Simulation summary

With DFT (PBEsol), we obtain for the point defect Sb_Ge (site 8 of 11) in Sn₃Ge₁₁Si₂ (P3m1) (1 out of 33) a calculated gap between filled and empty levels of 0.000 eV.